Calculated properties

rev-vdW-DF2 run on formation of C2H5* and I* from CH3CH2I* on the Rh(111) slab with Cp preadsorbed at a surface density of 1.9 nm⁻², slab area 1.57 × 10⁻¹⁴ cm² per cell finished: C-I bond length in the transition state (breaking bond) = 2.84 Å, magnitude of the TS imaginary frequency with the slab atoms held fixed = 288 1/cm, Bader charge on the adsorbate in the transition state (net) = -0.03 e, ΔE_ZPE‡ for the forward reaction = -0.09 eV